Simulation summary

compound, system, functional, remark, "energy of the peroxide-bearing film minus that of the bare film and the O2 consumed, per added O [eV]"
a free-standing (011) film of 8 cation layers cut from polar orthorhombic (Pca21) ZrO2, "polar axis c, with 1 × (O added as a peroxide) on each face per 38 Å² cell, faces named by its polarization as cut", PBEsol on r2SCAN+rVV10 geometries, "not checked against measurements; the film left that phase as it relaxed, and what it became depends on the search; the bare film is only metastable", -0.875